DFT results

* C2GeSi in P-6m2, under an applied pressure of 4.5 GPa: r2SCANh theoretical band gap 1.96 eV
* NiSi4Ti in P4/mmm: WC (remark: doubtful: it includes the strain energy of another functional's geometry) formation energy -0.42 eV/atom
* NiCuPb2 in P-3m1, on the lattice of NiCuSb2: GAM density of states within about 0.2 eV of the Fermi level 0.468 states/eV per atom, mean Fermi velocity 8.146 10⁵ m/s
* AlY2Zn in Amm2: vdW-DF3-opt1 volume 23.1 Å³/atom